Crystal & Space group & System & Functional & Remark & Result \\
\hline
hexagonal CuBi & P63/mmc & - & PBE+D3(BJ) & - & DOS near EF (about ±0.2 eV) 0.399 states/eV per atom; mean Fermi velocity ⟨vF⟩ 8.902 10⁵ m/s \\
tetragonal Sr2HfZrO6 (1 0 0) surface & I4/m & d_slab = 5.7 Å & GGA-PBEsol & - & ionisation energy 5.30 eV \\
trigonal Ga4Se3S & P3m1 & Vac_Se[0] center (site 1 of 3), supercell size: 32 atoms, reference: pure elements & vdW-DF-cx & doubtful: it includes the strain energy of another functional's geometry & E_f 2.81 eV \\
cubic SiSn & Fm-3m & - & GGA-PBEsol & doubtful & DOS near EF (about ±0.4 eV) 0.605 states/eV per atom \\
rhombohedral In12Te15Se & R3m & - & r2SCAN+rVV10 & - & DOS near EF (about ±0.4 eV) 0.222 states/eV per atom \\
tetragonal AgCu2AuSn2 & I4mm & - & PET-MAD-S 1.6 (machine-learned potential) & - & minimum optical phonon frequency ω_min at the Γ point (imaginary modes negative) 43.17 cm-1 \\
orthorhombic TiMoSi2 (1 0 0) surface & Pmn21 & d_slab = 5.9 Å & GGA-PBE & - & DOS near EF (about ±0.2 eV) 0.762 states/eV per atom \\
trigonal ZnHgSTe (11-20) surface & P3m1 & d_slab = 8.6 Å & GGA-PBE & - & surface energy 0.14 J m-2 \\